Task: estimate the GGA-PBEsol result for the (100) facet of Ba2Y2Bi2S [I4/mmm] (5.2 Å thick film).
Answer: DOS near EF (about ±0.2 eV) 1.395 states/eV per atom

Task: estimate the GGA-PBEsol result for the (010) facet of CrRu2 [Pnma] (8.0 Å thick film).
Answer: DOS near EF (about ±0.2 eV) 1.063 states/eV per atom